Simulation summary

| crystal | space group | system | functional | result |
|---|---|---|---|---|
| Ca2MnI6 | R-3 | - | r2SCAN+U+rVV10 | magnitude of the spin contribution to the manganese magnetic moment in the presence of SOC 4.65 μ_B |
| ZnNi2O4 | I41/a | (110) surface, ending in half a plane of Zn over O | r²SCAN | γ_surf 1.21 J/m2 |